CoGaCrO4 in P4_122, No. 91 | r²SCAN+U | average volume per atom: 10.4 Å^3/atom
Sr2NiSbN in P4/mmm | DFT (r2SCAN) | average volume per atom: 22.9 Å^3/atom
CoPd4Al5 in P4/mmm, No. 123 | DFT (r2SCAN) | average volume per atom: 13.7 Å^3/atom
Ba2Ti6O13 in C2/m, No. 12 | r²SCAN+U | average volume per atom: 12.8 Å^3/atom
Zr2Ir3Al in P6_3/mmc, No. 194 | DFT (r2SCAN) | average volume per atom: 16.5 Å^3/atom
LaCoRhP2 in I-4m2 | DFT (r2SCAN) | average volume per atom: 17.1 Å^3/atom
Eu2SBr2 in R-3m, No. 166 | r²SCAN+rVV10 | average volume per atom: 30.6 Å^3/atom
Ca3La5Te8 in R-3m | r²SCAN+rVV10 | average volume per atom: 33.0 Å^3/atom
Hg2BF4 in Cm, No. 8 | r²SCAN+rVV10 | average volume per atom: 18.2 Å^3/atom
Mg2SiSe4 in I-42m, No. 121 | r²SCAN+rVV10 | average volume per atom: 26.6 Å^3/atom
PrRu4B4 in I41/acd | DFT (r2SCAN) | average volume per atom: 11.9 Å^3/atom
CaTi4S8 in R-3m, No. 166 | DFT (r2SCAN) | average volume per atom: 20.2 Å^3/atom
BaUMoO6 in C2/c, No. 15 | r²SCAN+U | average volume per atom: 16.9 Å^3/atom
Ti6Sn2P in P-62m, No. 189 | DFT (r2SCAN) | average volume per atom: 17.5 Å^3/atom
CsKBeBr4 in P2_1/m, No. 11 | r²SCAN+rVV10 | average volume per atom: 31.8 Å^3/atom
FrCuSb2S4 in C2/c, No. 15 | r²SCAN+rVV10 | average volume per atom: 27.8 Å^3/atom
Pt4Cu4Au5 in I4/m, No. 87 | DFT (r2SCAN) | average volume per atom: 15.0 Å^3/atom
Ca2Ag4GaAl3 in P-4m2, No. 115 | DFT (r2SCAN) | average volume per atom: 20.6 Å^3/atom
K4LiCe3Se8 in R-3m | r²SCAN+rVV10 | average volume per atom: 29.4 Å^3/atom
Cu3Al4PaO12 in Im-3, No. 204 | DFT (r2SCAN) | average volume per atom: 9.2 Å^3/atom
K2RhAgH6 in P-3m1, No. 164 | DFT (r2SCAN) | average volume per atom: 15.0 Å^3/atom
Sr2IrInC in P4/mmm, No. 123 | DFT (r2SCAN) | average volume per atom: 23.9 Å^3/atom
PtZnGa in P4/nmm | DFT (r2SCAN) | average volume per atom: 17.3 Å^3/atom
RbK2Tl3I6 in C2/m, No. 12 | r²SCAN+rVV10 | average volume per atom: 43.6 Å^3/atom